r2SCAN+rVV10 predicts that t-phase (P42/nmc) Hf0.25Zr0.75O2 with an uncompensated O-vacancy concentration of 3.12% of O sites (stress-free, one quasi-random Zr24Hf8O62 cell) has a mean net Bader charge of Hf of 2.73 e, a mean net Bader charge of Zr of 2.60 e and a mean net Bader charge of O of -1.36 e.
r2SCAN+rVV10 predicts that HfO2 (Pbcn, SG 60) (clamped to the polar phase's (101) plane at +1% biaxial strain, in its own lowest orientation) has a mean net Bader charge of Hf of 2.74 e and a mean net Bader charge of O of -1.37 e.
r2SCAN+rVV10 gives Hf0.5Zr0.5O2 in space group Pca2₁ (No. 29) ((001) film at +2% biaxial strain, one quasi-random Hf16Zr16O64 cell) a mean net Bader charge of Hf of 2.73 e, a mean net Bader charge of Zr of 2.69 e and a mean net Bader charge of O of -1.36 e.
r2SCAN+rVV10 gives monoclinic (P21/c) Hf0.75Zr0.25O2 (stress-free, one quasi-random Hf24Zr8O64 cell) a mean net Bader charge of Hf of 2.72 e, a mean net Bader charge of Zr of 2.68 e and a mean net Bader charge of O of -1.36 e.
r2SCAN+rVV10 gives monoclinic (P21/c) HfO2 with N on 3.12% of the anion sites and compensating vacancies on 1.56% of the O sites (clamped to the polar phase's (111) plane at +2% biaxial strain, in its own lowest orientation, Hf32O61N2 cell) a mean net Bader charge of Hf of 2.70 e, a mean net Bader charge of N of -1.73 e and a mean net Bader charge of O of -1.36 e.
r2SCAN+rVV10 gives O-deficient orthorhombic Pca2_1 HfO2 with uncompensated vacancies on 1.56% of the O sites (stress-free, Hf32O63 cell) a mean net Bader charge of Hf of 2.69 e and a mean net Bader charge of O of -1.37 e.